DFT results

CsBF4 (space group Pnma) by r²SCAN => net spin moment 0.00 μB per atom
trigonal WZn₃Pb₃Si₂O₁₂F₂ (space group P321, No. 150) by HSE06 => calculated Eg^dir 4.73 eV, calculated energy gap including spin-orbit interaction 4.46 eV, mass density 6.37 g/cm^3, decomposition energy ΔEd (compound minus competing phases) 60 meV atom⁻¹
hexagonal GeSb4Te7 (space group P-3m1) by vdW-DF-cx => net spin moment 0.00 μB per atom
trigonal Fe₃Cl₈ (space group P-3m1, No. 164) by r2SCAN+rVV10 => volume per atom 21.9 Å³ per atom
rhombohedral CdBa₂TeO₆ (space group R-3, No. 148) by PBE => volume per atom 15.2 Å³ per atom
Heusler MnRh₂Ge by r²SCAN => net spin moment 1.25 μB per atom; vs expt.: saturation moment per atom = 1.16 μB (L2_1 Heusler)
monoclinic Be₂SrF₆ (space group P2, No. 3) by r²SCAN => net spin moment 0.00 μB per atom
CsCuCrSe3 (space group Cmcm) by r²SCAN => mass density 5.30 g/cm^3, decomposition energy ΔEd (compound minus competing phases) 44 meV atom⁻¹, atomisation energy per atom 3.41 eV/atom, density of states at the Fermi level 0.59 per eV per atom
orthorhombic TaCI (space group Pmmn, No. 59) by r2SCAN+rVV10 => enthalpy of formation -0.36 eV/atom
Lu3Hf4Nb3O20 (space group P-1) by PBEsol => net spin moment 0.00 μB per atom
tetragonal strontium selenogallate (SrGa₂Se₄) (space group I-4, No. 82) by r2SCAN+D3 => mass density 4.74 g/cm^3, decomposition energy ΔEd (compound minus competing phases) 50 meV atom⁻¹
cubic Ru₂LiSi (space group Fm-3m, No. 225) by r²SCAN => mass density 8.23 g/cm^3, atomisation energy per atom 5.05 eV/atom, density of states at the Fermi level 0.89 per eV per atom
Pb2BrCl3 (space group Pmc21) by r2SCAN+rVV10 => volume per atom 27.4 Å³ per atom
Mg2CoMnO4 (space group R3m) by r2SCAN+U => enthalpy of formation -2.31 eV/atom
TiKrCl3 (space group P63/mmc) by r²SCAN => net spin moment 0.00 μB per atom
rhombohedral Hf₃EuLaN₅ (space group R3m, No. 160) by r²SCAN => mass density 11.03 g/cm^3, decomposition energy ΔEd (compound minus competing phases) 2 meV atom⁻¹, atomisation energy per atom 6.72 eV/atom, density of states at the Fermi level 0.27 per eV per atom